According to r2SCAN+rVV10, the reaction S-S + H2O → S-OH + H-S of one molecule with one S-S bond in non-crystalline GeS2 (at one 2.06 Å bond picked for a low transition state, with the attacked S bonded to 1 S and 1 Ge, and the leaving S to 1 S and 1 Ge at an angle of 106° to the bond) (remark: this method missed its lab check on reaction energies; a learned potential made the glass) has an E(product) − E(empty glass) − E(free molecule) of 0.77 eV.